First-principles data

- gaseous Ni(CO)2(NMe3), name: dicarbonyl(trimethylamine)nickel: binary-encounter-Bethe (BEB) theory on G0W0 levels//ωB97X-D3(BJ) (remark: not checked against measurements) total ionisation cross section σ_ion for 8 eV electrons 0.253 Å², total ionisation cross section σ_ion for 10 eV electrons 0.955 Å², total ionisation cross section σ_ion for 12 eV electrons 1.67 Å², total ionisation cross section σ_ion for 15 eV electrons 2.97 Å², total ionisation cross section σ_ion for 20 eV electrons 7.13 Å², total ionisation cross section σ_ion for 30 eV electrons 13.8 Å²
- clean (110) surface of molybdenum, C atom (bonded to H and 2 C, and to 2 Mo of the surface; one of 2 alike) of intact adsorbed CpH, coverage 0.89 per nm²: r2SCAN on r2SCAN+rVV10 geometries Bader atomic charge q(C) in the electronic ground state -0.33 e, atoms-in-molecules (AIM) charge on C with the core vacancy present and its charge counted -1.19 e, increase in the adsorbate's Bader electron population with the core hole (an overestimate of the charge transfer) 0.75
- gaseous TaCl4(NiPr2)⁺, doublet, cation of: tetrachloro(diisopropylamido)tantalum: ωB97X-D3(BJ) (remark: the ion is at best metastable) highest chlorine atomic spin population (Hirshfeld) 0.06, NiPr2 ligand Hirshfeld spin population 0.90
- Co/Zr(0001) (single adatom): r2SCAN+rVV10 (remark: this method missed its lab check on barriers; the adatom is metastable, as it's lower once it enters or rearranges the surface; functionals disagree on its spin; the slab's magnetism may be an artefact) adatom migration barrier for hopping in the most favorable direction 0.156 eV
- a 4-atom W cluster on bare IrO2(110), lowest form found, unreacted with the surface: RPBE (remark: the same calculation in r2SCAN+rVV10 missed its lab check; may include a change of the surface itself; a larger cell may hold a lower, longer shape; rests on an intact structure that is metastable against reacting with the surface; the thin slab distorts) E_f/atom, referenced to the bulk metal 1.26 eV, cohesive energy per atom of the adsorbed cluster, including its bonding to the surface, vs. free atoms (positive = bound) 6.39 eV, energy to split into supported clusters of 2 and 2 atoms -0.02 eV
- 2H-WSe2 (P63/mmc) with Ge on 2.08% of the Se sites (6.7×10²⁰ cm⁻³), bulk layered crystal, periodic array of neutral dopants, at the undoped r2SCAN+rVV10 lattice, no spin-orbit coupling: LAK on r2SCAN+rVV10 geometries (remark: not checked against measurements; the valence band edge is ill-defined) calculated band center of the Ge p-derived in-gap state above the valence band edge 0.43 eV, calculated germanium p gap-level bottom, from the VBM 0.37 eV, calculated top of the Ge p level in the gap, above the valence band edge 0.55 eV, Ge p gap-state occupancy 0.0 %, share on Ge of the Ge p level in the gap 31 %
- gas-phase abstraction Ir(acac)(CO)2 + F → Ir(CH3C(O)CHC(CH2)O)(CO)2 + HF, acac: acetylacetonate: PBE0-D3(BJ)//ωB97X-D3(BJ) (remark: the same calculation in ωB97M-V missed its lab check on transition metals' reaction enthalpies) 298 K reaction enthalpy -170.2 kJ mol⁻¹
- amorphous Ga-Zn-O with Ga:Zn = 2:1, O atom (neighbours Ga at 1.86 Å (which has 4 O), Ga at 1.87 Å (4 O), Ga at 1.88 Å (4 O); 3.59 Å from the defect) at an O vacancy holding one H (charge +1; as H on metal; the missing O was bonded to 2 Ga and 1 Zn; nearest metals Zn at 1.7 Å, Ga at 1.8 Å, Ga at 3.1 Å, Ga at 3.3 Å and Ga at 3.3 Å): r2SCAN (remark: such values missed their lab check; a learned potential made the glass) oxygen-17 quadrupolar coupling C_Q 5.63 MHz, η_Q 0.16
- Nb_6 on single-layer WS2, lowest form found, unreacted with the surface: r2SCAN+rVV10 (remark: this method missed its lab check) E_f/atom, referenced to the bulk metal 2.31 eV, cohesive energy per atom of the adsorbed cluster, including its bonding to the surface, vs. free atoms (positive = bound) 4.45 eV, energy to split into supported clusters of 4 and 2 atoms 4.48 eV, energy to split into supported clusters of 3 and 3 atoms 4.20 eV
- BAs [F-43m], in uniaxial strain normal to (110), lateral lattice held: r2SCAN frequency of the softest non-translational phonon mode in a small supercell under 21% tensile strain (negative values denote imaginary modes) 3.68 THz
- Ga replacing Si near the interface of SiO2 on the polar Al0.25Ga0.75N surfaces, 2.3 Å into the amorphous SiO2 from interface 1, the metal face, (0001), of Al0.25Ga0.75N against SiO2, at a site bonded to 4 O: HSE06 (remark: one site in one model; involves a charge at which the stack's own anions bond to each other; not converged with the cell's size; this method missed its lab check; includes rebonding) 1D configuration coordinate offset ΔQ, charge states +1/-1 13.7 amu^½ Å
- amorphous In-Ga-O with In:Ga = 3:1, O atom (bonded to 4 In at 2.09 to 2.29 Å), defect-free, quenched sample 5: HSE06 on r2SCAN geometries (remark: such values missed their lab check; a learned potential made the glass) oxygen-17 quadrupolar coupling C_Q -1.54 MHz
- initially bare tetragonal SrTiO3(001), SrO-ended, after replacing 2.5 O per nm² by S, 1.21 nm² cell: r2SCAN+rVV10 broken backbonds per supercell 0
- beta-Ga2O3 [C2/m], Si_Ga–Ca_Ga, charge +1, spin 1/2, on the Ga site with 4 O at a mean 1.84 Å and the Ga site with 6 O at a mean 2.00 Å, about C1 symmetry, nucleus: Ga with 4 O at 1.83 to 1.87 Å, 4.28 Å from the atom with the most spin: PBEsol on HSE06 geometries ⁶⁹Ga nuclear quadrupole coupling eQV_zz/h 17.7 MHz, net spin within the atom's Voronoi cell 0.001 electrons
- alpha-Al2O3, Si_i center, charge +2, no free-carrier scattering, 1e20 defects/cm³: r2SCAN + T-matrix and Boltzmann transport (remark: this method missed its lab check on dopants that give free carriers; the defect's scattering is probably a little low) average phonon-defect scattering rate at 2 THz due to force-constant changes only 2.7 ns⁻¹, average phonon-defect scattering rate at 3 THz due to force-constant changes only 16 ns⁻¹, average phonon-defect scattering rate at 4 THz due to force-constant changes only 71 ns⁻¹, average phonon-defect scattering rate at 6 THz due to force-constant changes only 370 ns⁻¹, average phonon-defect scattering rate at 8 THz due to force-constant changes only 300 ns⁻¹, average phonon-defect scattering rate at 12 THz due to force-constant changes only 280 ns⁻¹
- F-43m BP host with germanium incorporated at 1.56% of the boron lattice positions (6.7×10²⁰ cm⁻³), periodic array of neutral dopants, at the undoped r2SCAN lattice, no spin-orbit coupling: TASK on r2SCAN geometries (remark: not checked against measurements) Ω_cell × rms electron–dopant matrix element M_kk′ for k and k′ 0.69 Å⁻¹ apart at 0.04 eV from the band edge 10 eV Å³
- Al(CH3)2Cl on Al/Rh-terminated RhAl(110) with 7.9 preadsorbed CH3 per nm², 1.01 nm² cell: RPBE//rev-vdW-DF2 (remark: the same calculation in rev-vdW-DF2 missed its lab check on clean surfaces; it binds differently on the clean surface) shift in adsorption energy vs. the clean surface (positive if weaker) 0.71 eV
- hydroxylated (101) face of α-cristobalite SiO2 with 4.9 OH nm⁻² present as single silanols, band of the C-H stretch of CH2 bonded to C and N (the lower in wavenumber of 2 such; one mode per cell) at the reacting site before the step O-Hf(NEtMe)(OH)2* + H2O → O-Hf(OH)3* + HNEtMe (earlier: Hf(NEtMe)4 binds at O-H and loses NEtMe as HNEtMe, then H2O replaces the grafted group's NEtMe with OH, releasing HNEtMe (twice)), 1.6 nm² cell: r2SCAN+rVV10 d_avg of the bonds involved in the stretching mode 1.101 angstrom, Cartesian spring constant between the bonded atoms along the internuclear axis 27.3 eV/Å²
- amorphous In-Ga-Zn oxide (In:Ga:Zn = 1:1:4), O atom (bonded to 4 Zn at 1.89 to 2.06 Å), defect-free, quenched sample 5: r2SCAN (remark: such values missed their lab check; a learned potential made the glass) oxygen-17 quadrupolar coupling C_Q 1.14 MHz, η_Q 0.76
- a-InGaZnO (In:Ga:Zn = 3:2:1), O atom (bonded to 2 In and 2 Ga; 2.55 Å from the defect) at interstitial H (charge -1; as a hydroxyl; nearest metals Zn at 2.4 Å, Zn at 2.6 Å, Ga at 2.7 Å, In at 2.7 Å and In at 3.0 Å): r2SCAN (remark: such values missed their lab check; a learned potential made the glass; metals trap two of the electrons, and in HSE06 such forms are almost never as stable as charge +1; includes a lasting rearrangement of the glass) oxygen-17 quadrupolar coupling C_Q 3.55 MHz, η_Q 0.20
- Si-I, S_Si–Pt_Si, charge -1, spin 1/2, about Cs symmetry, nucleus: Si with 1 S at 2.20 Å and 3 Si at 2.32 to 2.39 Å, 3.73 Å from the atom with the most spin, mean of 2 alike: DD-PBE0 on HSE06 geometries (remark: this charge is never the stable one; the isotropic part lacks core polarization) ²⁹Si Fermi contact term -14.9 MHz, ²⁹Si dipolar hyperfine coupling T (A∥ = a_iso + 2T) -1.12 MHz
- bixbyite In$_{2}$O$_{3}$ [Ia-3, No. 206], erbium-on-indium substitution, at the 24d position, 6 × O at ⟨d⟩ = 2.19 Å: DD-RSH-CAM (remark: a further charge may be stable) only thermodynamically stable charge state 0.00 e
- monoclinic HfO2 [P21/c], Ti on Hf's site next to interstitial Li, in its lowest form at each charge: HSE06 (remark: the supercell may bias an open shell's anisotropy; not checked against measurements) lowest principal value of the force dipole tensor at defect charge q = -1, Fermi level at the top of the valence band (positive when it dilates the crystal) -1.7 eV, P_2 (principal elastic dipole components ordered P_1 ≤ P_2 ≤ P_3, positive = expansive), q = -1, E_F = E_VBM 1.2 eV, largest elastic dipole eigenvalue at charge -1, Fermi energy at the valence-band maximum (positive if the lattice expands) 9.9 eV
- hydroxylated rutile SnO2(110) with surface densities of 4.7 terminal and 4.7 bridging OH per nm², In atom (in CH3In; bonded to C, and to 4 O of the surface) of the adsorbed product of the step O-H* + O-InMe2* → (O)2InMe* + CH4 (earlier: InMe3 binds at O-H and loses Me as CH4), coverage 0.78 per nm²: PBEsol ΔSCF on r2SCAN+rVV10 geometries (remark: its lab check passed, but had no case like this; its calibration, in a metal, may not carry over; the product may have lower forms) In 3d5/2 BE (vs. E_vac of the adsorbate-free surface, one-point calibration to experiment) 450.15 eV
- gaseous Ru(EtCp)Et, name: ethyl(ethylcyclopentadienyl)ruthenium: G0W0@ωB97X-D3(BJ)//ωB97X-D3(BJ) (remark: not checked against measurements) ionization energy of occupied level 7, counted from the highest, degenerate levels grouped 12.3 eV, ionization energy of occupied level 8, counted from the highest, degenerate levels grouped 12.9 eV, ionization energy of occupied level 9, counted from the highest, degenerate levels grouped 13.1 eV, ionization energy of occupied level 10, counted from the highest, degenerate levels grouped 13.3 eV, ionization energy of occupied level 11, counted from the highest, degenerate levels grouped 13.8 eV, ionization energy of occupied level 12, counted from the highest, degenerate levels grouped 14.5 eV
- the aqueous cleavage of the Si-O bond of Si(OH)3-OAs(OH)2 (a cluster model of arsenic-doped oxide) by H2PO4⁻, 3 further explicit waters, etchant at 1 mol/L, associative path: ωB97M-V/SMD//B3LYP-D4 (remark: this method missed its lab check; the change with temperature is unreliable) ΔG‡(80 °C, largest rise from reactants or any earlier minimum) 68.1 kJ mol⁻¹, log10 k (Eyring, per bond, k in s⁻¹, 80 °C, 1 M etchant) 2.8, ΔG‡(160 °C, largest rise from reactants or any earlier minimum) 84.8 kJ mol⁻¹, log10 k (Eyring, per bond, k in s⁻¹, 160 °C, 1 M etchant) 2.7
- polar orthorhombic (Pca21) ZrO2 with Zn on 6.25% of the cation sites and W on 6.25% of the cation sites, stress-free, one quasi-random Zr28Zn2W2O64 cell: r2SCAN (remark: not checked against measurements) cell parameter a 5.284 angstrom, cell parameter b 5.049 angstrom, cell parameter c 5.084 angstrom
- adsorbed Mn monomer at a type-B step (triangular microfacet) on Ag(111): transition-state theory on RPBE with r2SCAN+rVV10's prefactor (remark: the same calculation in r2SCAN+rVV10 missed its lab check on barriers) single-path hop rate of a step-attached adatom along the step foot at 25 °C 6.7e+08 s⁻¹, single-path hop rate of a step-attached adatom along the step foot at 100 °C 3.3e+09 s⁻¹, single-path hop rate of a step-attached adatom along the step foot at 250 °C 2e+10 s⁻¹, single-path hop rate of a step-attached adatom along the step foot at 400 °C 5.6e+10 s⁻¹
- β-Si3N4 (0001) facet functionalized with OH at 6.0/nm² and NH at 6.0/nm², Cl atom (bonded to Si; one of 5 alike) of intact adsorbed Si2Cl6, coverage 0.67 per nm²: r2SCAN ΔSCF on r2SCAN+rVV10 geometries (remark: its lab check passed, but had no case like this; the surface is metastable, as it has a lower form; partly dissociated, with a bond stretched by over 18%; a bond of the surface opens) Cl 2p3/2 BE (vs. E_vac of the adsorbate-free surface, one-point calibration to experiment) 205.27 eV
- HfZrO4 [Pc], N on O's site next to N on O's site, polar orthorhombic phase, Hf and Zr in alternate (001) planes, charge +1, spin 1/2, on the O site with 1 Hf and 2 Zr at a mean 2.11 Å and the O site with 1 Hf and 2 Zr at a mean 2.11 Å, about C1 symmetry, nucleus: N with 1 N at 1.36 Å, 2 Zr at 2.19 to 2.20 Å and 2 Hf at 2.34 to 2.90 Å, part of the defect, 1.36 Å from the atom with the most spin: r2SCAN on HSE06 geometries (remark: in a test radical the isotropic part was over 25% off the all-electron value) ¹⁴N isotropic hyperfine coupling constant 13.0 MHz, dipolar hyperfine coupling T of ¹⁴N (A∥ = A_iso + 2T) 14.8 MHz
- surface reaction CH2CHCCH_ads → CHCHCCH_ads + H_ads on single-crystal Rh(100): r2SCAN+rVV10//rev-vdW-DF2 (remark: not checked against measurements) surface reaction energy ΔE, each adsorbate in its own cell -0.18 eV
- RuCp2 adsorbed on fluorinated anatase TiO2(001), with 4.7 terminal F per nm², coverage 0.78 per nm², intact: r2SCAN+rVV10 (remark: not checked against measurements; the real surface's reconstruction is left out) adsorption energy, defined as E(adsorbate/surface) − E(surface) − E(free adsorbate) -0.85 eV